DFT results

compound  space group  functional  remark  result
rhombohedral LaSc3O6  R-3, rhombohedral  LDA  -  V/N 13.4 Å^3/atom
rhombohedral BaGeF  R-3m, rhombohedral  LDA  -  density of states within about 0.2 eV of the Fermi energy 0.093 states/eV per atom
Ti2TaC2  C2/c  GGA-PBEsol  without LO-TO splitting  highest Γ-point phonon frequency 692 cm⁻¹
BaCaHgF6  Imm2  GGA-PBEsol  -  formation energy per atom -3.05 eV atom⁻¹
SrHfPd2  P4/mmm  LDA  -  calculated bandgap energy 0.00 eV
orthorhombic ordered Hf0.75Zr0.25C  Pmmm, orthorhombic  PET-OMAD-S (machine-learned potential)  -  formation energy per atom -0.99 eV atom⁻¹
rhombohedral PbZn4SeTe4  R3m, rhombohedral  LDA  -  formation energy per atom -0.22 eV atom⁻¹
trigonal Lu2HfN3  P-3m1, trigonal  WC  -  density of states within about 0.2 eV of the Fermi energy 0.167 states/eV per atom